1. F_O defect in melt-quenched amorphous InGaZnO4 (quench rate: 270 K/ps), site average, E_F at the conduction-band edge, referenced to ½F2 and ½O2: HSE06 (remark: a learned potential made the glass; not checked against measurements) E_f (q = +1) -0.73 eV
2. MoCl adsorbed on the Mo(111) surface: r2SCAN+rVV10//rev-vdW-DF2 (remark: the same calculation in rev-vdW-DF2 missed its lab check) formation energy (reference species: Mo(s), HCl(g), H2(g)) -2.24 eV